{"compound": "WSeS", "system": "two-dimensional crystal, uniaxially strained by +2.25% along a shortest lattice vector, transverse dimensions unchanged", "method": "LAK", "remark": "doubtful", "electron affinity [eV]": 3.74}